At the DFT-r2SCAN level, the (331) surface of Ta2ReTc (Fm-3m) shows a work function of 4.3 eV.